DFT results

crystal & system & functional & remark & energy relative to AbBcA BaCcB stacking [meV per unit cell] & interlayer spacing between the facing atomic planes [Å] \\
\hline
bilayer of α-In2Se3-type In2S3 (fourfold side up) on α-In2Se3-type In2S3 (fourfold side down) in AbBcA AcBbA stacking & anion sites in capitals, lowest plane first, at a biaxial strain of +2% & rev-vdW-DF2 & not checked against measurements & 110.86 & 3.706 \\